r2SCAN+rVV10 predicts that OsLa6NaI12 (R-3) has a La 5d electron count per atom (filled states) of 1.9, a La 4f electron count per atom (filled states) of 0.2, a barycentre of the filled part of the La 4f band referenced to the valence band edge E$_{v}$ of -2.17 eV, an Os 5d electron count per atom (filled states) of 6.9, a barycentre of the filled part of the Os 5d band referenced to the valence band edge E$_{v}$ of -1.80 eV and an I 5p electron count per atom (filled states) of 5.3.